## rhombohedral CuPtTe₃ [#160]
DFT-PBE results
formation energy: -0.22 eV per atom

## orthorhombic sodium trithiophosphate [#36]
DFT-r2SCAN results
formation energy: -1.41 eV per atom